amorphous Al2O3 with 7.2 OH per nm², carrying the product of MoCl5 → MoCl4* + Cl* (with one of the surface's O pulled off it and onto the Mo in the product's settled form, so that the unit has no bond to the surface), reaction MoOCl4* + H2 → MoHOCl3* + HCl, 1.11 nm² supercell, gas pressure 10 Pa by transition-state theory on optB88-vdW//r2SCAN+rVV10 (remark: not checked against measurements; one patch of a glass that a learned potential made; the precursor's own reaction is doubtful; the slab has a lower form) => activation energy of the reaction from the adsorbed state, from the local Arrhenius slope at 250 °C 1.01 eV, log10 of the first-order rate constant for reaction of the adsorbed species, in s⁻¹, at 250 °C -0.1, common logarithm of the rate coefficient for the reverse process (per second) at 250 °C 11.1, Arrhenius activation energy of the gaseous product's desorption step, 250 °C 0.51 eV, log10 of the desorption rate constant of the gaseous product in s⁻¹ at 250 °C 10.4, log10 of the reaction probability per impingement at T = 250 °C -12.9
bare (110) face of tungsten, reaction SiH(NMe2)3 → Si(NMe2)3* + H* (SiH(NMe2)3 = tris(dimethylamino)silane) at a full inhibitor layer of butanethiol (bound by BuSH → C4H9* + S* + ½ H2; 2.7 per nm²), 1.48 nm² supercell, gas pressure 10 Pa by transition-state theory on r2SCAN+rVV10 (remark: not checked against measurements; with estimated vibrations) => activation energy of the reaction from the adsorbed state, from the local Arrhenius slope at 250 °C 1.72 eV, log10 of the prefactor of the reaction from the adsorbed state in s⁻¹ at 250 °C 10.3, log10 of the first-order rate constant for reaction of the adsorbed species, in s⁻¹, at 250 °C -6.2, common logarithm of the rate coefficient for the reverse process (per second) at 250 °C -2.4, log10 of the reaction probability per impingement at T = 250 °C -17.3
disordered RuO2 adlayer on Ru(0001) with surface OH coverage of 3.8 per nm² (model of native RuOx on Ru), reaction O-H* + Hf(NMe2)4 → O-Hf(NMe2)3* + HNMe2 (Hf(NMe2)4 = tetrakis(dimethylamido)hafnium), 1.57 nm² supercell, gas pressure 10 Pa by transition-state theory on r2SCAN+rVV10 (remark: this method missed its lab check on sticking probabilities; a structure isn't fully relaxed; includes a change of the surface's moments; includes a rearrangement of the surface; one patch of a glass that a learned potential made) => activation energy of the reaction from the adsorbed state, from the local Arrhenius slope at 250 °C 0.48 eV, log10 of the prefactor of the reaction from the adsorbed state in s⁻¹ at 250 °C 13.6, log10 of the first-order rate constant for reaction of the adsorbed species, in s⁻¹, at 250 °C 8.9
a-Si3N4 slab terminated by NH2 (4.3 nm⁻²) and NH (4.3 nm⁻²), reaction N-H* + HfCl4 → N-HfCl3* + HCl at a full inhibitor layer of acetic acid (bound by AcOH + NH2* → C2H3O2* + NH3; 4.3 per nm²), 1.16 nm² supercell, gas pressure 10 Pa by transition-state theory on HSE06-D3(BJ)//r2SCAN+rVV10 (remark: not checked against measurements; its edge-sharing tetrahedra may be unusually reactive; one patch of a glass that a learned potential made; the slab has a lower form; with estimated vibrations) => activation energy of the reaction from the adsorbed state, from the local Arrhenius slope at 250 °C 2.11 eV, log10 of the first-order rate constant for reaction of the adsorbed species, in s⁻¹, at 250 °C -7.2, common logarithm of the rate coefficient for the reverse process (per second) at 250 °C 13.0, log10 of the reaction probability per impingement at T = 250 °C -7.4
amorphous HfO2 with 6.7 OH per nm², reaction [C5H7O2]* + HfCp2Cl2 → Cl* + [C5H7O2]Hf(C5H5)2Cl* (HfCp2Cl2 = dichlorobis(cyclopentadienyl)hafnium) at a full inhibitor layer of acetylacetone (enol) (bound by Hacac + OH* → C5H7O2* + H2O; 3.3 per nm²), 1.19 nm² cell, gas at 10 Pa by transition-state theory on optB88-vdW//r2SCAN+rVV10 (remark: not checked against measurements; from a constrained structure, not a true saddle; one patch of a glass that a learned potential made; with estimated vibrations) => activation energy of the reaction from the adsorbed state, from the local Arrhenius slope at 250 °C 2.15 eV, log10 of the first-order rate constant for reaction of the adsorbed species, in s⁻¹, at 250 °C -7.3, common logarithm of the rate coefficient for the reverse process (per second) at 250 °C -0.8, log10 of the site-normalized forward reaction rate in s⁻¹ at 250 °C, treating the reaction as irreversible -12.9
a-SiO2 slab with 4.1 surface OH per nm², reaction O-H* + Ru(tmm)(CO)3 → O-Ru(CO)3(tmm·H)* (Ru(tmm)(CO)3 = tricarbonyl(trimethylenemethane)ruthenium) at a full inhibitor layer of butanoic acid (bound by nPrCOOH + OH* → C4H7O2* + H2O; 3.4 per nm²), less one molecule per cell,, 1.45 nm² supercell, gas pressure 10 Pa by transition-state theory on r2SCAN+rVV10 (remark: not checked against measurements; an unconfirmed saddle; one patch of a glass that a learned potential made; the slab has a lower form; with estimated vibrations) => activation energy of the reaction from the adsorbed state, from the local Arrhenius slope at 250 °C 1.00 eV, log10 of the prefactor of the reaction from the adsorbed state in s⁻¹ at 250 °C 12.1, log10 of the first-order rate constant for reaction of the adsorbed species, in s⁻¹, at 250 °C 2.5, common logarithm of the rate coefficient for the reverse process (per second) at 250 °C 2.3, log10 of the site-normalized forward reaction rate in s⁻¹ at 250 °C, treating the reaction as irreversible -6.0
clean TiN(100) surface, reaction [C4H9O3P]H* + MoF6 → [C4H9O3P]MoF5* + HF at a full inhibitor layer of butylphosphonic acid (bound by BuPO3H2 → PC4H10O3* + ½ H2; 5.6 per nm²), less one molecule per cell,, 1.78 nm² supercell, gas pressure 10 Pa by transition-state theory on optB88-vdW//r2SCAN+rVV10 (remark: not checked against measurements; from a constrained structure, not a true saddle; the adsorbed precursor is ionized, so this holds only at about one per cell; the top may be a constrained point on the way into the layer; with estimated vibrations) => activation energy of the reaction from the adsorbed state, from the local Arrhenius slope at 400 °C 0.26 eV, log10 of the first-order rate constant for reaction of the adsorbed species, in s⁻¹, at 400 °C 10.2
bare (110) face of molybdenum, reaction pyrrole → C4H4N* + H* (by C-H scission), 1.12 nm² supercell, gas pressure 10 Pa by transition-state theory on rev-vdW-DF2//r2SCAN+rVV10 (remark: this method missed its lab check on sticking probabilities) => activation energy of the reaction from the adsorbed state, from the local Arrhenius slope at 250 °C 0.71 eV, log10 of the first-order rate constant for reaction of the adsorbed species, in s⁻¹, at 250 °C 6.8, common logarithm of the rate coefficient for the reverse process (per second) at 250 °C 3.8, log10 of the reaction probability per impingement at T = 250 °C 0.0
bare (0001) face of ruthenium, reaction [C4H9S]* + HfI4 → I* + [C4H9S]HfI3 at a full inhibitor layer of butanethiol (bound by BuSH → C4H9S* + ½ H2; 5.7 per nm²), 1.57 nm² supercell, gas pressure 10 Pa by transition-state theory on rev-vdW-DF2//r2SCAN+rVV10 (remark: not checked against measurements; a higher saddle may lie on the way; an inhibitor lifts off the surface, over an unknown barrier; from a constrained structure, not a true saddle; includes a rearrangement of the surface; the top may be a constrained point on the way into the layer; with estimated vibrations) => activation energy of the reaction from the adsorbed state, from the local Arrhenius slope at 250 °C 2.68 eV, log10 of the first-order rate constant for reaction of the adsorbed species, in s⁻¹, at 250 °C -13.4, common logarithm of the rate coefficient for the reverse process (per second) at 250 °C -12.7, log10 of the reaction probability per impingement at T = 250 °C -28.4
bare (111) face of platinum, reaction Hf(NMe2)4 → C8H23HfN4* + H* (by C-H scission; Hf(NMe2)4 = tetrakis(dimethylamido)hafnium) at a full inhibitor layer of trimethoxy(propyl)silane (bound by Si(nPr)(OMe)3 → SiC6H15O3* + ½ H2; 1.8 per nm²), 1.67 nm² supercell, gas pressure 10 Pa by transition-state theory on r2SCAN+rVV10 (remark: not checked against measurements; with estimated vibrations) => activation energy of the reaction from the adsorbed state, from the local Arrhenius slope at 250 °C 0.74 eV, log10 of the prefactor of the reaction from the adsorbed state in s⁻¹ at 250 °C 13.1, log10 of the first-order rate constant for reaction of the adsorbed species, in s⁻¹, at 250 °C 6.0, common logarithm of the rate coefficient for the reverse process (per second) at 250 °C 2.9, log10 of the reaction probability per impingement at T = 250 °C -7.1